Computed values

When Re2C (P63/mmc) is calculated with r2SCAN, the theoretical bandgap energy is 0.00 eV.
We ran HSE06 on Mg5InAl9Te20 (I-4) and found that its theoretical bandgap energy is 2.35 eV.
When K3SbO4 (No. 2) is calculated with r2SCAN+rVV10, the theoretical bandgap energy is 2.95 eV.
We ran r2SCAN on Sc15VRu8Pt8 (No. 216) and found that its theoretical bandgap energy is 0.00 eV.